Computed values

## Th₂Cs₂S₅ (Cmce)
hybrid DFT (HSE06) results
computed minimum direct band gap: 1.98 eV
computed band gap in the presence of spin-orbit coupling: 1.81 eV
computed direct band gap with SOC: 1.83 eV

## Ba2AgZn4Si3 (P-4m2)
DFT (r2SCAN) results
3p orbital population per Si atom (occupied states): 4.0
occupied Si 3p band centre relative to EF: -2.55 eV

## AlMoSb (I4mm)
DFT (r2SCAN) results
absolute value of the nuclear quadrupole coupling constant of aluminum: 2.19 MHz
highest Al NQR frequency: 0.657 MHz
Vzz(Sb): -1.05 ×10²¹ V/m²
asymmetry parameter of the electric field gradient at Sb: 0.00
absolute value of the nuclear quadrupole coupling constant of antimony: 13.8 MHz
highest Sb NQR frequency: 4.13 MHz

## NiNa₂RbO₂ (I4/mmm)
hybrid DFT (HSE06) results
computed minimum direct band gap: 3.02 eV

## Cs2Cu2Te3 (P-1)
r2SCAN+rVV10 shifted to the HSE06 gap results
computed energy difference ΔE (absorption onset minus band gap): 0.29 eV
direct optical absorption onset E_onset at 10 μm⁻¹: 1.86 eV
ideal PCE at 0.5 μm absorber thickness (direct transitions only): 23.7 %

## Au₃AgSr₂ (Cm)
DFT (r2SCAN) results
450 nm reflectance: 54 %
550 nm reflectance: 55 %
633 nm reflectance: 46 %
650 nm reflectance: 44 %

## ordered ZrAs₀.₂P₀.₈ (Immm)
DFT (r2SCAN) results
interband ε2 at 3 eV: 12
interband ε2 at 5 eV: 9.6

## La2Pd5Cu5 (Pmmm)
DFT (r2SCAN) results
unscreened Drude plasma energy: 4.30 eV
minimum principal-axis bare plasma energy ħω_p,min: 3.24 eV
lowest bulk plasmon energy: 8.48 eV
−ε1/ε2 at 633 nm: 0.14
αs (opaque sample): 40 %
visible light transmission (VLT) through a 10 nm film: 21 %

## AlRb₆Sb₃ (P2₁/m)
r2SCAN+rVV10 results
splitting of the top two valence bands: 0.16 eV

## Ca3GeSe4 (Pmm2)
r2SCAN+rVV10 results
Vzz(Ge): 5.53 ×10²¹ V/m²
asymmetry parameter of the electric field gradient at Ge: 0.26
absolute value of the nuclear quadrupole coupling constant of germanium: 26.2 MHz
highest Ge NQR frequency: 4.35 MHz

## Sc₂Fe₂O₇ (Fd3̄m)
r2SCAN+U results
3d orbital population per Fe atom (occupied states): 5.6
occupied Fe 3d band centre relative to EF: -6.37 eV
3d orbital population per Sc atom (occupied states): 1.1
occupied Sc 3d band centre relative to EF: -3.61 eV
2p orbital population per O atom (occupied states): 5.0
occupied O 2p band centre relative to EF: -3.42 eV

## CuRh₂Ge (Fm3̄m)
DFT (r2SCAN) results
formation enthalpy: -0.39 eV/atom

## nickel monoaluminide (NiAl) (C2/m)
DFT (r2SCAN) results
average interband dielectric loss factor ε″ over the 800–2500 nm band: 26

## T′-phase lanthanum copper oxide
DFT (r2SCAN) results
effective mass of conduction electrons within the a–b plane: 0.52 m_e

## Rb₃NpO₄(OH)₂·3H₂O (C2/c)
DFT (r2SCAN) results
second-order elastic constant C11: 46.7 GPa
second-order elastic constant C12: 22.2 GPa
second-order elastic constant C13: 19.5 GPa
second-order elastic constant C22: 45.1 GPa
second-order elastic constant C23: 16.8 GPa
second-order elastic constant C33: 53.1 GPa

## Ti3Nb (I4/mmm)
DFT (r2SCAN) results
density of states at the Fermi level: 1.16 per eV per atom

## FrAsS₃ (Immm)
r2SCAN+rVV10 results
splitting of the top two valence bands: 0.07 eV

## AlCu₃Ca₄ (Pmm2)
DFT (r2SCAN) results
unscreened Drude plasma energy: 4.00 eV
minimum principal-axis bare plasma energy ħω_p,min: 2.98 eV
lowest bulk plasmon energy: 10.50 eV
−ε1/ε2 at 633 nm: 1.1
αs (opaque sample): 30 %
visible light transmission (VLT) through a 10 nm film: 45 %

## InSbSe₃ (Cmc2₁)
r2SCAN+rVV10 results
∂Eg/∂p: -59.2 meV/GPa
computed volume deformation potential of the band gap aV: 1.76 eV
computed aV (lowest direct gap): -0.14 eV
hydrostatic bulk modulus: 29.7 GPa

## CuPbRbS₂ (P2/c)
r2SCAN+rVV10 results
hole eff. mass (c direction): 0.63 m_e
b-axis hole mass mh,b: 0.91 m_e
hole effective mass perpendicular to the bc plane: 3.2 m_e

## C₁₄H₁₁Br₂Cu₂N₅ (P1̄)
r2SCAN+rVV10 shifted to the HSE06 gap results
refractive index in the long-wavelength limit: 2.06
ε_inf: 4.24
refractive index n (λ = 589 nm): 2.07
double refraction at long wavelengths: 0.626
birefringence Δn at 589 nm: 0.577
direct optical absorption onset E_onset at 1 μm⁻¹: 1.57 eV

## GaCsH₄ (Pnma)
DFT (r2SCAN) results
hydrostatic bulk modulus: 9.6 GPa

## MnSbSe₂Cl (C2/m)
r2SCAN+rVV10 results
highest spin moment in any atom-centred sphere: 4.42 Bohr magnetons

## Al₃CuPd₂Zr₃ (P6̄2m)
DFT (r2SCAN) results
NN Cu–Al separation: 2.50 Å
NN Pd–Al separation: 2.72 Å
NN Zr–Pd separation: 2.81 Å